r2SCAN+rVV10 gives a neutral antimony-site vacancy (V_{Sb}) (next to 3 S and 3 Se) in Sb₄S₃Se₃ (No. 11) (40-atom supercell, referenced to the pure elements) (remark: doubtful: it includes the strain energy of another functional's geometry) a formation energy of 2.80 eV.
PET-OMat-S (machine-learned potential) predicts that a neutral Sb-on-P antisite in B4PAsSb2 (I-42m) (40-atom cell, from the pure elements) has a formation energy of 1.42 eV.